{"formula": "Hf2Nb2CN2", "sg": "Imm2", "xc": "HISS", "electronic density of states near the Fermi level (within about 0.2 eV) [states/eV per atom]": 0.220}